r2SCAN meta-GGA gives WNiB [Pnma] a calculated density of 13.72 g/cm³, a decomposition energy (negative if stable) of 14 meV atom⁻¹, a cohesive energy per atom of 6.64 eV/atom and a density of states at the Fermi energy of 0.55 per eV per atom. r2SCAN+U predicts that Al<sub>2</sub>O<sub>8</sub>PV [P222<sub>1</sub>] has a formation enthalpy of -2.84 eV/atom. r2SCAN+D4 predicts that SeTeW [P6<sub>3</sub>mc] has a magnetization M of 0.00 μ_B/atom. G0W0 from r2SCAN, before the exciton predicts that double perovskite Cl<sub>6</sub>Cs<sub>2</sub>InNa has a calculated QP gap E<sub>g</sub> (G₀W₀, no e–h interaction) of 6.17 eV. r2SCAN meta-GGA predicts that B<sub>3</sub>Ir<sub>3</sub>Ru<sub>4</sub> [P6<sub>3</sub>mc] has a formation enthalpy of -0.11 eV/atom. r2SCAN meta-GGA gives HV<sub>2</sub> [P4<sub>2</sub>/mnm] a formation enthalpy of -0.12 eV/atom. r2SCAN meta-GGA predicts that Mo<sub>3</sub>Zn [Pm-3n] has an atomic volume of 15.0 A^3/atom. r2SCAN+rVV10 gives F<sub>6</sub>Li<sub>2</sub>Ru [P4<sub>2</sub>/mnm] a calculated density of 4.01 g/cm³, a decomposition energy (negative if stable) of -60 meV atom⁻¹ and a cohesive energy per atom of 4.29 eV/atom. HSE06 hybrid DFT gives AsAu<sub>2</sub>O<sub>6</sub>P [Cm] a calculated band-gap energy of 2.69 eV. DFT (PBEsol) predicts that CoZr<sub>3</sub> [Pnma] has a magnetization M of 0.00 μ_B/atom. HSE06 hybrid DFT predicts that NiAuF6 [R-3] has an atomic volume of 13.3 A^3/atom. r2SCAN meta-GGA gives BHf<sub>2</sub>Te MAX phase a magnetization M of 0.00 μ_B/atom. r2SCAN+U+rVV10 gives CsWCl4 [Cmcm] a magnetization M of 0.00 μ_B/atom. r2SCAN+rVV10 predicts that BrCl<sub>5</sub>Rb<sub>3</sub>Sb [P1] has a calculated density of 3.06 g/cm³, a decomposition energy (negative if stable) of 32 meV atom⁻¹ and a cohesive energy per atom of 3.08 eV/atom. r2SCAN+rVV10 gives BrO<sub>3</sub>RbSb<sub>2</sub> [R3m] an atomic volume of 24.3 A^3/atom. r2SCAN meta-GGA gives AlPdS<sub>2</sub> [P2<sub>1</sub>/m] a magnetization M of 0.00 μ_B/atom. r2SCAN meta-GGA gives Br<sub>3</sub>CaRb [Pnma] a magnetization M of 0.00 μ_B/atom. r2SCAN+rVV10 gives B<sub>3</sub>C<sub>3</sub>Ca<sub>5</sub>N<sub>3</sub> [R3m] a largest atom-resolved magnetic moment of 0.16 μB, a magnetisation μ<sub>0M</sub> of 0.11 T, a spin polarization ratio at the Fermi energy (absolute value) of 85 % and an energy change from FM to the most stable non-FM ordering of 34 meV per magnetic atom. DFT (PBE) predicts that K2ReI6 [P21/c] has a largest atom-resolved magnetic moment of 2.02 μB, a magnetisation μ<sub>0M</sub> of 0.00 T and an energy change from FM to the most stable non-FM ordering of -14 meV per magnetic atom. r2SCANh predicts that Ba<sub>2</sub>MnO<sub>6</sub>Si [P2<sub>1</sub>] has a r²SCANh bandgap E<sub>g</sub> of 3.94 eV and a r²SCANh direct–fundamental gap difference of 0.02 eV. r2SCAN meta-GGA gives O<sub>2</sub>Pd [Pnnm] (spin-restricted) an atomic volume of 10.4 A^3/atom. r2SCAN meta-GGA gives ordered K<sub>0.5</sub>Li<sub>0.5</sub>F [P4/nmm] a calculated density of 2.66 g/cm³, a decomposition energy (negative if stable) of 7 meV atom⁻¹ and a cohesive energy per atom of 4.08 eV/atom. r2SCAN+U gives AsCs<sub>2</sub>FeO<sub>5</sub> [Ama2] a magnetization M of 0.00 μ_B/atom. rev-vdW-DF2 predicts that Br<sub>4</sub>Pd [P2/c] has a calculated density of 5.30 g/cm³.